DFT results

| Compound | Symmetry | Theory | Result |
|---|---|---|---|
| Y3ZrN4 | Cmmm | r2SCAN+rVV10 | density ρ 6.25 g/cm^3; energy above the lowest-energy combination of other phases 6 meV per atom; cohesive energy (E_coh) 6.82 eV atom⁻¹; N(E_F) 0.15 per eV per atom |
| Ag5 Sr2 Zn5 | Pmmm | r2SCAN | density ρ 7.24 g/cm^3; energy above the lowest-energy combination of other phases 17 meV per atom; cohesive energy (E_coh) 2.32 eV atom⁻¹; N(E_F) 0.39 per eV per atom |
| ScGeSe | P4/nmm | r2SCAN | density ρ 5.54 g/cm^3; energy above the lowest-energy combination of other phases 140 meV per atom; cohesive energy (E_coh) 4.65 eV atom⁻¹; N(E_F) 0.36 per eV per atom |
| Al1 Tc1 Ti2 | Cmcm | r2SCAN | density ρ 5.95 g/cm^3; energy above the lowest-energy combination of other phases -24 meV per atom; N(E_F) 0.28 per eV per atom |
| Na₅TlC₁₂(BH₄)₂ | P3̄m1 | r2SCAN | density ρ 2.53 g/cm^3; energy above the lowest-energy combination of other phases 33 meV per atom; cohesive energy (E_coh) 4.80 eV atom⁻¹; N(E_F) 0.19 per eV per atom |
| Au1 Ga1 Te2 | Pmc2₁ | HSE06 | density ρ 7.19 g/cm^3; energy above the lowest-energy combination of other phases 31 meV per atom |
| Co7 F16 Na1 | C2 | r2SCAN+U | density ρ 4.39 g/cm^3 |
| LaGaTe2 | P21/m | r2SCAN+rVV10 | density ρ 6.56 g/cm^3; energy above the lowest-energy combination of other phases 23 meV per atom; cohesive energy (E_coh) 4.33 eV atom⁻¹ |